First-principles data

With rev-vdW-DF2, we obtain for Br in place of one Ti atom 2.2 Å below the TiN(100) surface (remark: this method missed its lab check on pure metals; metastable, as a structure with a displaced host atom lies over 1 eV lower) a substitution energy (Br taken from gaseous HBr minus ½ H2, Ti returned to solid Ti) of 10.68 eV and a segregation energy (from the like site 4.2 Å deep, negative if this site is favored) of 0.85 eV.